Calculated properties

| Compound | Space group | Case | Theory | Remark | Surface energy γ [J m⁻²] |
|---|---|---|---|---|---|
| Mn$_3$CoSi | P2$_1$3 | (001) surface, film thickness 9.0 Å | DFT (PBEsol) | doubtful: the cells may be in different spin or electronic states, so their differences needn't come from the stated change | 2.7 |